DFT results

adsorbed SiH$_{3}$CH$_{3}$ on the Si termination of C49-TiSi$_{2}$(021) (indexed with a < c < b) was studied in optB88-vdW//rev-vdW-DF2 (remark: the same calculation in rev-vdW-DF2 missed its lab check on binding energies), where its harmonic ΔG$_{ads}$ at 200 °C, 10 Pa equals 0.77 eV, its harmonic ΔG$_{ads}$ at 300 °C, 10 Pa equals 0.99 eV and its harmonic ΔG$_{ads}$ at 400 °C, 10 Pa equals 1.21 eV.
Si-terminated PtSi(011) slab (axes b < a < c) carrying adsorbed H$_{2}$O was studied in rev-vdW-DF2 (remark: this method missed its lab check on binding energies), where its harmonic ΔG$_{ads}$ at 200 °C, 10 Pa equals 0.57 eV, its harmonic ΔG$_{ads}$ at 300 °C, 10 Pa equals 0.79 eV and its harmonic ΔG$_{ads}$ at 400 °C, 10 Pa equals 1.01 eV.
Ir(111) with adsorbed HCN was studied in r²SCAN+rVV10//rev-vdW-DF2 (remark: the same calculation in rev-vdW-DF2 missed its lab check on binding energies), where its harmonic ΔG$_{ads}$ at 200 °C, 10 Pa equals -0.42 eV, its harmonic ΔG$_{ads}$ at 300 °C, 10 Pa equals -0.16 eV and its harmonic ΔG$_{ads}$ at 400 °C, 10 Pa equals 0.10 eV.
HI adsorbed on Si-terminated CoSi2(111) was studied in optB88-vdW//rev-vdW-DF2 (remark: the same calculation in rev-vdW-DF2 missed its lab check on binding energies; some starts fell apart, so it may be short-lived), where its harmonic ΔG$_{ads}$ at 200 °C, 10 Pa equals 0.71 eV, its harmonic ΔG$_{ads}$ at 300 °C, 10 Pa equals 0.92 eV and its harmonic ΔG$_{ads}$ at 400 °C, 10 Pa equals 1.12 eV.
SiCl3OH adsorbed on Ru/Si-terminated CsCl-type RuSi(110) was studied in rev-vdW-DF2 (remark: this method missed its lab check on binding energies), where its harmonic ΔG$_{ads}$ at 200 °C, 10 Pa equals 0.73 eV, its harmonic ΔG$_{ads}$ at 300 °C, 10 Pa equals 1.00 eV and its harmonic ΔG$_{ads}$ at 400 °C, 10 Pa equals 1.25 eV.
NH3 adsorbed on Ni-terminated δ-Ni2Si(100) (axes b < a < c) was studied in optB88-vdW//rev-vdW-DF2 (remark: the same calculation in rev-vdW-DF2 missed its lab check on binding energies), where its harmonic ΔG$_{ads}$ at 200 °C, 10 Pa equals -0.10 eV, its harmonic ΔG$_{ads}$ at 300 °C, 10 Pa equals 0.12 eV and its harmonic ΔG$_{ads}$ at 400 °C, 10 Pa equals 0.33 eV.
Within rev-vdW-DF2, Al(CH$_{2}$CHCH$_{2}$)(CH$_{3}$)$_{2}$ adsorbed on NiAl(110) exposing both Al and Ni atoms (remark: this method missed its lab check on binding energies) is found to have a harmonic ΔG$_{ads}$ at 200 °C, 10 Pa of 0.06 eV, a harmonic ΔG$_{ads}$ at 300 °C, 10 Pa of 0.35 eV and a harmonic ΔG$_{ads}$ at 400 °C, 10 Pa of 0.64 eV.
AlH(CH3)Cl adsorbed on Al-terminated Al3Ta(110) was studied in RPBE//rev-vdW-DF2 (remark: the same calculation in rev-vdW-DF2 missed its lab check on binding energies), where its harmonic ΔG$_{ads}$ at 200 °C, 10 Pa equals 0.02 eV, its harmonic ΔG$_{ads}$ at 300 °C, 10 Pa equals 0.29 eV and its harmonic ΔG$_{ads}$ at 400 °C, 10 Pa equals 0.56 eV.
Within optB88-vdW//rev-vdW-DF2, HF adsorbed on the (110) facet of Al$_{3}$Ti with Al as the terminating layer (remark: the same calculation in rev-vdW-DF2 missed its lab check on binding energies) is found to have a harmonic ΔG$_{ads}$ at 200 °C, 10 Pa of 0.61 eV, a harmonic ΔG$_{ads}$ at 300 °C, 10 Pa of 0.78 eV and a harmonic ΔG$_{ads}$ at 400 °C, 10 Pa of 0.96 eV.
Within rev-vdW-DF2, adsorbed CF$_{3}$CHCHC(CF$_{3}$)O on Al-terminated θ-CuAl$_{2}$(001) (remark: this method missed its lab check on binding energies) is found to have a harmonic ΔG$_{ads}$ at 200 °C, 10 Pa of -1.75 eV, a harmonic ΔG$_{ads}$ at 300 °C, 10 Pa of -1.43 eV and a harmonic ΔG$_{ads}$ at 400 °C, 10 Pa of -1.11 eV.
Mo(110) with adsorbed AlI was studied in optB88-vdW//rev-vdW-DF2 (remark: the same calculation in rev-vdW-DF2 missed its lab check on binding energies), where its harmonic ΔG$_{ads}$ at 200 °C, 10 Pa equals -1.86 eV, its harmonic ΔG$_{ads}$ at 300 °C, 10 Pa equals -1.61 eV and its harmonic ΔG$_{ads}$ at 400 °C, 10 Pa equals -1.37 eV.
SiH$_{3}$OC(CH$_{3}$)(CHC(CH$_{3}$)(O))(ads) on Rh(111) was studied in rev-vdW-DF2 (remark: this method missed its lab check on binding energies; a lower, chelated state may have been missed; some starts fell apart, so it may be short-lived), where its harmonic ΔG$_{ads}$ at 200 °C, 10 Pa equals -0.44 eV, its harmonic ΔG$_{ads}$ at 300 °C, 10 Pa equals -0.14 eV and its harmonic ΔG$_{ads}$ at 400 °C, 10 Pa equals 0.15 eV.